Computed values

## indium monoiodide (InI) (No. 63), (010)-oriented surface, 18.7 Å thick film
MACE-MPA-0 (machine-learned potential) results
surface energy σ: 0.03 J/m2

## InAlO3 (R3c)
vdW-DF results
remark: doubtful: it includes the strain energy of another functional's geometry
formation energy per atom: -2.33 eV atom⁻¹